Sb2AsTe (P2/m), P2/m ordering, 67% unlike pairs / LDA (remark: doubtful: it includes the strain energy of another functional's geometry) / energy difference ΔE with respect to the R-3m ordered configuration 56.77 meV/atom
LaLuP2 (R-3m), P2/m order with 50% unlike pairs / WC (remark: doubtful: it includes the strain energy of another functional's geometry) / energy difference ΔE with respect to the R-3m ordered configuration -0.040 meV/atom